DFT results

CuFe2Ge2 in Pmma, No. 51 (compare: mixture) was studied in RPBE against the same mixture relaxed again, where its energy in RPBE above the mixture of its competing phases equals -20 meV per atom.
the Bi4Au3Sm3(110) surface in I-43d, No. 220 was studied in r2SCAN, where its adsorption energy of whole CH4 in r2SCAN equals -0.29 eV.
Within r2SCAN, ThCr2Si2C in P4/mmm is found to have an energy of formation of -0.5 eV per atom.
In8As8BrF47 in P1, No. 1 was studied in HISS, where its computed band gap by HISS equals 4.23 eV.